Calculated properties

## Zn substituting for Cu at the (211) twin boundary in θ-CuAl2, 1.36 solute atoms per nm²
DFT-PBEsol results
remark: not checked against measurements; may include another fault beside the boundary
energy of segregation from the same kind of site in bulk CuAl$_{2}$ to the most stable site (negative if bound): -0.18 eV